Calculated properties

Calculations on NaLi3GeO4 (I41/a) with r2SCAN meta-GGA yield a c_v at 298 K of 0.917 J/g·K.
Calculations on LaAuOTe (Cmme) with r2SCAN meta-GGA yield a c_v at 298 K of 0.194 J/g·K.